Simulation summary

- Rh-segregated Mo(001)/TiN(001) coincidence interface, one solute per 0.79 nm² of interface, lattice-matched at 8:9 surface cells with a 45° twist, mismatch strain of -0.7% and -0.7% taken up by TiN: RPBE (remark: the same calculation in r2SCAN missed its lab check; an idealized interface, with no sites tried inside the TiN) Rice-Wang change in the work of separation per solute atom (negative if embrittling) (solute on the TiN fracture surface) 3.61 eV
- As at the Σ3 (111)[1-10] symmetric tilt grain boundary in fcc Cu, one solute atom per 0.66 nm²: DFT (PBEsol) (remark: only its sign in r2SCAN was checked against measurements) Rice-Wang change in the work of separation per solute atom (negative if embrittling) (solute at its most stable site on either fracture surface) -1.18 eV
- In impurity at the bcc Mo Σ7 (321)[-111] symmetric tilt GB, 1 solute atom per 0.93 nm²: DFT (r2SCAN) (remark: only its sign was checked against measurements) Rice-Wang change in the work of separation per solute atom (negative if embrittling) (solute left where the cleavage finds it) -1.06 eV, change in the work of separation per area (solute left where the cleavage finds it) -0.18 J/m²
- Au at the coincidence interface of Cu(111) with Ta-terminated WC-type TaN(0001), one solute atom per 0.66 nm², matched at 4:3 surface cells, rotated by 30°, TaN strained by -0.6% and -0.6%: RPBE (remark: the same calculation in r2SCAN missed its lab check; an idealized interface, with no sites tried inside the TaN; the conductor would break within itself first) Rice-Wang change in the work of separation per solute atom (negative if embrittling) (solute on the Cu fracture surface) -0.42 eV
- sulfur at the coincidence-lattice interface of molybdenum (110) with the nitrogen-terminated (0001) face of WC-type TaN, one solute per 1.05 nm² of interface, lattice-matched at 15:14 surface cells with a 0.4° twist, mismatch strain of 1.4% and -0.7% taken up by TaN: RPBE (remark: the same calculation in r2SCAN missed its lab check; an idealized interface, with no sites tried inside the TaN; the fracture surfaces are metastable) Rice-Wang change in the work of separation per solute atom (negative if embrittling) (solute on the TaN fracture surface) -1.93 eV
- magnesium at the Σ5 (210)[001] symmetric tilt grain boundary in bcc tungsten, 1 solute atom per 0.90 nm²: DFT (r2SCAN) (remark: only its sign was checked against measurements) Rice-Wang change in the work of separation per solute atom (negative if embrittling) (solute at its most stable site on either fracture surface) -2.04 eV, change in the work of separation per area (solute at its most stable site on either fracture surface) -0.36 J/m²
- tungsten at the coherent Ir(111)//Ru(0001) interphase boundary, solute coverage 1 atom per 0.77 nm², 1:1 coincidence cell, 0° rotation, Ru strained 0.5% and 0.5%: DFT (r2SCAN) (remark: this method missed its lab check; an idealized interface, with no sites tried inside the Ru; the conductor would break within itself first) Rice-Wang change in the work of separation per solute atom (negative if embrittling) (solute on the Ru fracture surface) 2.70 eV, change in the work of separation per area (solute on the Ru fracture surface) 0.56 J/m²
- interstitial F at the coincidence interface of NiAl(110) with N-terminated wurtzite AlN(000-1), one solute atom per 0.93 nm², matched at 8:11 surface cells, rotated by 12.4°, AlN strained by 3.7% and -2.7%: RPBE (remark: the same calculation in r2SCAN missed its lab check; an idealized interface, with no sites tried inside the AlN; a lower, rearranged form on a fracture surface isn't counted; the conductor would break within itself first) Rice-Wang change in the work of separation per solute atom (negative if embrittling) (solute on the NiAl fracture surface) -1.38 eV
- Mg solute at the Σ5(310)[001] STGB in fcc Rh, 1 solute atom per 0.91 nm²: DFT (r2SCAN) (remark: only its sign was checked against measurements) Rice-Wang change in the work of separation per solute atom (negative if embrittling) (solute left where the cleavage finds it) -0.19 eV, change in the work of separation per area (solute left where the cleavage finds it) -0.03 J/m²